First-principles data

formula; space group; case; method; remark; computed band gap [eV]
KEuHfMoO6; F-43m; -; DFT-HSE06; doubtful; 0.00
tetragonal GeSi3; P-4m2; -; GW (G₀W₀@PBE); -; 0.83
trigonal InBNP; P3m1; -; PBE+D3(BJ); -; 0.00
Ag2I3; R-3c; at 4.5 GPa; DFT (LDA); doubtful: it relaxed to a cell whose proportions differ from the given one's by over 8%; 0.00